KBi2 in Fd-3m was studied in DFT (r2SCAN), where its lattice constant a equals 9.542 Å, its density equals 6.988 g/cm³ and its mean distance to the nearest neighbour equals 3.568 Å. When it is measured, a = 9.52 Å (cF24). Within DFT (PBEsol), NbWGeSi3 in Amm2, #38 (+2.4% isotropic strain within the (100) plane) is found to have a longest distance from Nb to its first shell of neighbours of 2.764 Å and a strain normal to the (100) plane of -0.705 %.